Calculated properties

We ran rev-vdW-DF2 with HSE06 band edges on aluminum-site lanthanum (La_Al) in AlGa7As8 (space group #216) (ordered alloy, chemical potentials referenced to the elemental phases) (remark: not converged with the cell's size; not checked against measurements) and found that its defect formation enthalpy with the Fermi energy at midgap is 0.72 eV and its stable charge state q at midgap E_F is 0.00 e.
When the phosphorus–phosphorus complex (P_Si–P_Ge) in zinc-blende SiGe (an ordered alloy, charge +1, spin 1/2, about C3v symmetry, nucleus: P with 3 Si at 2.30 Å, part of the defect, 2.68 Å from the atom with the most spin) is calculated with HSE06 (remark: the isotropic part lacks core polarization), the eigenvalue of A(³¹P) closest to zero is 784 MHz, the ³¹P principal hyperfine coupling constant (intermediate in magnitude) is 784 MHz and the ³¹P principal hyperfine coupling constant (largest in magnitude) is 1058 MHz.
We ran r2SCAN+rVV10 on the etch step H2O2(g) → H2O (near the surface, with no covalent bond to it) + O (on the site's own Si and its neighbour Si), with the surface's Si-Si (the named bond) parted (the first reaction of H2O2 near the Si-Si chain bond of (*Si)(*SiH)Si(OH)2; once the site has reacted with 1 H2O) on H-Si(110) surface with each top Si atom singly terminated (supercell cross-section 1.25 nm²) and found that its transition-state shift in the cell's outward dipole moment, referenced to the surface before the step is -0.21 e Å, its charge q on the reacting Si at the TS geometry by Hirshfeld partitioning is 0.29 e and its outward dipole moment of the cell with the products adsorbed, relative to the unreacted surface is -0.26 e Å.
When the bond-breaking step (CH3)3CNH2* → (CH3)3CNH* + H* on iodine-precovered molybdenum (110), 5.3 I nm⁻² (cell cross-section 1.12 nm^2) is calculated with optB88-vdW//rev-vdW-DF2 (remark: the same calculation in rev-vdW-DF2 missed its lab check on clean surfaces' barriers; the layer rearranges into a higher form than its reference, and a lower one may exist; any barrier to entering the layer is left out), the transition-state energy relative to the gas-phase reactant is 0.24 eV.
When gaseous RuH2(CO)3 (name: tricarbonyldihydridoruthenium) is calculated with binary-encounter-Bethe (BEB) theory on G0W0 levels//ωB97X-D3(BJ) (remark: not checked against measurements), the total electron impact ionisation cross-section at 70 eV is 15.6 Å², the total electron impact ionisation cross-section at 100 eV is 15.6 Å², the total electron impact ionisation cross-section at 200 eV is 13.1 Å², the total electron impact ionisation cross-section at 500 eV is 8.03 Å² and the total electron impact ionisation cross-section at 1000 eV is 4.96 Å².
We ran PBE0-D3(BJ)//ωB97X-D3(BJ) on gaseous CoCp(C4H6) (name: (butadiene)(cyclopentadienyl)cobalt) (remark: not checked against measurements; a ground state's spin is unsure) and found that its vertical detachment energy of the isomerized anion is 0.85 eV.
When an O vacancy (charge +2; 5.7 Å into the amorphous SiO2 from the interface; nearest its centre are Si at 1.6 Å, O at 1.7 Å and O at 2.1 Å) in a stack of o-phase Hf0.5Zr0.5O2(100) on an amorphous SiO2 layer is calculated with PBEsol on HSE06 geometries (remark: atoms' shifts narrowly missed their lab check; one small model of the interface; the alloy is an ordered stand-in; includes a wider rearrangement of the stack), the O 1s ΔBE due to the defect (initial state, single atom, r = 3.0 Å from the defect centre) is 1.30 eV, the Si 2p ΔBE due to the defect (initial state, single atom, r = 3.2 Å from the defect centre) is 1.53 eV, the O 1s ΔBE due to the defect (initial state, single atom, r = 3.4 Å from the defect centre) is 0.55 eV, the Si 2p ΔBE due to the defect (initial state, single atom, r = 3.4 Å from the defect centre) is 0.67 eV, the defect-induced O 1s BE shift without final-state effects (mean of 2 atoms 3.5 Å from the defect center) is 0.46 eV and the initial-state Si 2p BE shift due to the defect for the atom with the lower of 2 distinct values 3.6 Å from its center is 0.27 eV.
We ran r²SCAN on interstitial Pt in MgZnO2 (space group Pmc21) (an ordered alloy) (remark: the spin is unsure; a lower state may be missing; this charge state isn't settled) and found that its Pt site-projected magnetic moment inside the PAW augmentation sphere, defect charge +1 is 0.62 μ_B.
When a bilayer of WSiGeN4 (N-Ge-N-W-N-Si-N from the bottom) on WSi2N4 in AbBcBbA CbBaBbC stacking (stacking listed bottom to top, anions in uppercase, layers strained to a common in-plane lattice constant) is calculated with HSE06-D3(BJ) on r2SCAN+rVV10 geometries (remark: not checked against measurements; sensitive to the layer spacing, which this method didn't relax), the E − E(AbBcBbA BaAcAaB) is 56.43 meV per unit cell.
We ran PBE0-D3(BJ)/SMD//B3LYP-D4 on H3PO4-assisted hydrolysis of the Si–O bond in Si(OH)3-OSn(OH)3 (tin silicate cluster model) in aqueous solution (with 3 extra explicit water molecules and 1 M etchant, via an associative route) (remark: this method missed its lab check; includes the metal's uptake of water; the metal may hold too few waters; forms with a further bridge, which can be much lower, were left out) and found that its ΔG of the reactant complex vs. separated reactants (25 °C) is -48.1 kJ/mol and its ΔG for forming the first intermediate, an adduct, from the separate reactants at 25 °C is 12.4 kJ/mol.
We ran r2SCAN+rVV10 on the reaction O-AlMe(OiPr)* + H2 → O-AlH(OiPr)* + CH4 (co-reactant's ligand exchange; following O-H* + AlMe2(OiPr) → O-AlMe(OiPr)* + CH4; the grafted Al is bonded to one O and one OH of the surface) on α-cristobalite SiO2(101) with a single-silanol density of 4.9 nm⁻² (slab area 1.63 nm² per cell) (remark: not checked against measurements) and found that its E_ads before reaction (negative = bound) is -0.07 eV, its final-state energy with the by-product desorbed, referenced to the isolated reactants is -0.17 eV, its E(adsorbed products before desorption) − E(separated reactants) is -0.36 eV and its desorption energy of the gas-phase product is 0.19 eV.
We ran r²SCAN on the hafnium–gallium complex (Hf_Al–Ga_Al) in 2H-aluminum nitride (global-minimum configuration found for each charge state) (remark: not checked against measurements) and found that its V_rel (q = +1, E_F = VBM) is 9.9 Å³, its defect relaxation volume in charge state +1 at E_F = E_CBM is 16.6 Å³, its strain derivative of the defect formation energy, dE_f/dε, for biaxial tension in the (001) plane, q = +1, E_F at the VBM is -138 meV/% and its ∂E_form/∂ε for [100] uniaxial loading with free lateral relaxation, tensile strain positive, charge +1, Fermi energy at the VBM is -49 meV/%.
When silicon dangling bond with two Si neighbors and one O neighbor, near the interface between Si(001) and HfSiO4 (0.7 Å into the Si from interface 1, the upper (001) face of Si against HfSiO4, total charge 0, reaction: Si-H + H′2 → Si-H′ + HH′) is calculated with r2SCAN + harmonic transition-state theory (remark: one path at one site in one model; only H's modes are counted; no tunnelling; the same calculation in HSE06 missed its lab check), the factor by which the forward reaction is faster with hydrogen than with deuterium at 125 °C is 2.2 and the factor by which the forward reaction is faster with hydrogen than with deuterium at 400 °C is 2.1.
When a Ga dangling bond (backed by three N) with added SH near the interface of SiO2 on the polar faces of Al0.25Ga0.75N (0.6 Å into the Al0.25Ga0.75N from interface 1, the metal face, (0001), of Al0.25Ga0.75N against SiO2) is calculated with HISS (remark: one site in one model; a lower structure may be missing; the passivant also bonds to other atoms; the passivant doesn't stay bonded at the defect; the defect moves or rebonds away from this site; its depth differs with its charge; the same calculation in HSE06 missed its lab check), the E_t − E_v (+2/+1), Al0.25Ga0.75N is 1.49 eV.
When a B atom (in B2H6; bonded to 3 H, and to O of the surface) of reacted B2H6 (rearranged) on clean Cu2O(111) (surface coverage 0.81 nm⁻²) is calculated with r2SCAN ΔSCF on r2SCAN+rVV10 geometries (remark: its lab check passed, but had no case like this; another termination may be more stable; the surface is metastable, as it has a lower form; includes a rearrangement of the slab; other products may be lower; less sure, as electrons probably drifted into a level that the hole pulls down), the B 1s BE (vs. E_vac of the adsorbate-free surface, one-point calibration to experiment) is 195.07 eV.
We ran r2SCAN ΔSCF on a vacancy of Mo next to interstitial H in 2H-MoS2 (space group P63/mmc) (2H polytype, at the measured lattice, charge -3, atom: S with 1 H at 1.36 Å and 2 Mo at 2.43 Å, 1.4 Å from the defect) (remark: such values missed their lab check, which had only other elements) and found that its final-state term of the S 2p CLS (referenced to the defect-free bulk) is 0.31 eV.
We ran LDA on r2SCAN+rVV10 geometries on a free-standing ZrO2 slab (parent phase: monoclinic P21/c, orientation: (-111), cation layers: 6) (bare, 1 Sn_Zr per 44 Å² cell, dopants in the surface cation layer) (remark: not checked against measurements) and found that its solution energy (taking up rutile SnO2 and giving off monoclinic ZrO2) is 0.143 eV per Sn and its vacuum-level offset of the doped film minus that of the undoped film (dopant-side face relative to the opposite face) is 0.05 eV.
When an O atom (bonded to 1 In and 3 Zn at 1.95 to 2.17 Å) in indium zinc oxide (amorphous, 1 In per 2 Zn) (defect-free, melt-quenched sample 7) is calculated with HSE06 on r2SCAN geometries (remark: such values missed their lab check; a learned potential made the glass), the C_Q (e²qQ/h) of ¹⁷O is -2.02 MHz.
We ran ωB97X-D3(BJ) on the transition state for the gas-phase silylation reaction ReF6 + Si2Cl6 → Re(SiCl3)F5 + SiCl3F (doublet pathway) and found that its Re-F distance (breaking bond) is 2.13 Å, its Mayer bond order of the breaking Re–F bond is 0.34, its d(Si–Si) of the breaking bond is 2.68 Å, its Mayer bond order of the scissile Si–Si bond is 0.53, its forming Re–Si bond length is 3.09 Å and its Mayer bond order (MBO) of the Re–Si bond being formed is 0.26.
We ran r2SCAN + Landauer transport on oxygen at the Σ5 [001](310) symmetrical tilt grain boundary in fcc aluminum (interstitial segregant, 3.96 atoms/nm² of boundary) (remark: this method missed its lab check on pure metals' clean boundaries; may not be converged) and found that its additional specific resistance due to the solute is 0.327 fΩ m², its RA product is 0.673 fΩ m², its average probability of electron reflection is 49.1 % and its area-normalized Landauer conductance is 0.7307 ×10¹⁵ S/m².
We ran r2SCAN+rVV10//rev-vdW-DF2 on the reaction Rh(acac)(cod)* → Rh(CH3C(O)CHC(CH2)O)(cod)* + H* on Rh(211) precovered with 7.9 NH per nm² (1.78 nm² cell, acac: acetylacetonate, cod: 1,5-cyclooctadiene) (remark: the same calculation in rev-vdW-DF2 missed its lab check on clean surfaces' barriers; the slab's lower magnetic state isn't used) and found that its E_TS − E_IS, with the adsorbed reactant as initial state is 1.11 eV.
We ran r2SCAN ΔSCF on r2SCAN+rVV10 geometries on an F atom (bonded to 2 Hf of the surface; F-surface Hf 2.08 to 2.16 Å) of reacted hexafluorobutadiene (split into C4F4 (on Hf and O) and 2 × F (on Hf)) on bare (001) surface of monoclinic HfO2 (surface coverage 0.95 nm⁻²) (remark: its lab check passed, but had no case like this; the surface is metastable, as it has a lower form; other products may be lower) and found that its F 1s BE (vs. E_vac of the adsorbate-free surface, one-point calibration to experiment) is 690.24 eV.
We ran transition-state theory on r2SCAN+rVV10 on one CO2 molecule in GeS2 (amorphous) (at the bottleneck of one simulation cell, centered 2.67 Å from the nearest atom of the unperturbed glass, shortest guest–host contact C···S 2.88 Å) (remark: not checked against measurements; a learned potential made the glass; may hold only below about 10^5 Pa; uncertain by an order of magnitude or more; a real film may be far more permeable) and found that its log10 of that cell's dilute-gas permeability in mol/(m s Pa) at 25 °C is -20.9.
When an ordered monolayer of the carboxylic acid C12H24O3 (R-COOH → RCOO* + ½ H2, R = 11-hydroxyundecyl) on clean TiN(100) surface (molecules packed at 3.74 per nm², 1 to a cell) is calculated with r2SCAN+rVV10 on rev-vdW-DF2 geometries (remark: not checked against measurements), the per-molecule reaction energy ΔE_r (from the uncoated surface and gaseous reactant, ΔE_r < 0 favorable) is -3.50 eV and the work function of the bare surface is 2.80 eV.
We ran r²SCAN on a niobium interstitial (Nb_i) in AlTi2N (space group #194) (remark: not checked against measurements; it pushes an atom of Al off its site) and found that its dissolution energy of Nb, referenced to bulk Nb is 3.15 eV.
When the reaction AsH2C(CH3)3(g) → AsHC(CH3)3* + H* (dissociative adsorption; AsHC(CH3)3 goes to the In atom and H to the Sb atom) at two bonded surface atoms (bare In and bare Sb) on clean InSb(110) (1.80 nm² cell) is calculated with RPBE//r2SCAN+rVV10 (remark: r2SCAN+rVV10 missed its lab check on barriers), the surface reaction barrier from the adsorbed reactant, E_act is 1.23 eV, the ΔE‡ measured from the infinitely separated reactants is 1.18 eV and the backward reaction barrier is 0.94 eV.
When H⁺ release from aqueous [Y(C6H4O2)(H2O)6]⁺ to form dissolved [Y(C6H4O2)(OH)(H2O)5] (ligand, in any protonation state: catecholate) is calculated with PBE0-D3(BJ)/SMD//B3LYP-D4 with 12 explicit outer waters (remark: the same calculation in ωB97M-V/SMD missed its lab check; the method's mean absolute error on like measurements is 2.2 log units), the −log₁₀ K_a (T = 25 °C) is 10.5.
We ran DD-PBE0 on HSE06 geometries on phosphorus-site gallium (Ga_P) in zinc-blende indium(III) phosphide (charge -1, spin 1/2, about C1 symmetry, nucleus: In with 1 Ga at 2.53 Å and 3 P at 2.57 to 2.61 Å, 2.53 Å from the atom with the most spin) and found that its ∫(ρ↑ − ρ↓) dV over the atom's Voronoi cell is 0.026 electrons.
We ran r2SCAN+rVV10 on a single Mn adatom on bare InAs(110) (remark: a lower site may have been missed) and found that its shortest distance to an As atom at the transition state of the lowest-barrier hop is 2.59 Å, its height above the topmost atom of the clean surface at the saddle point of the lowest-barrier hop is -0.04 Å, its Bader charge in the transition state (TS) of the easiest hop is 0.78 e and its magnitude of the Hirshfeld atomic spin population N↑ − N↓ of the adatom at the easiest hop's saddle point is 4.59 μ_B.
When Y–Ge co-doped polar o-phase HfO2 (Pca2_1) with Y on 12.5% and Ge on 6.25% of cation sites, compensated by vacancies on 3.12% of O sites (zero external stress, one Hf26Y4Ge2O62 SQS supercell, one domain, index 1 for the long axis and 3 for the polar axis, pointing along P relative to fluorite) is calculated with r²SCAN (remark: not checked against measurements), the elastic tensor component C44 is 62 GPa, the elastic tensor component C55 is 64 GPa and the elastic tensor component C66 is 96 GPa.
We ran HISS on an O vacancy with added NH near the interface of amorphous La2O3 on amorphous SiO2 (1.8 Å into the a-La2O3 from interface 1) (remark: one site in one model; a metastable level in HSE06; the passivant doesn't stay bonded at the defect; its depth differs with its charge; the same calculation in HSE06 missed its lab check) and found that its ε(-1/-2) − E_VBM, a-La2O3 is 4.28 eV.
When the surface reaction AlCl3_ads → AlCl2_ads + Cl_ads on Ir(111) with 4.8 × 10¹⁴ cm⁻² of preadsorbed AlCl (cell cross-section 1.03 nm^2) is calculated with harmonic transition-state theory on r2SCAN+rVV10//rev-vdW-DF2 (remark: the same calculation in rev-vdW-DF2 missed its lab check on clean surfaces' barriers), the base-10 logarithm of the per-site reverse rate constant in s⁻¹ at 300 °C and unit coverages is 9.6 and the log10 of the reactive sticking coefficient at 300 °C, neglecting site blocking by the layer is 0.0.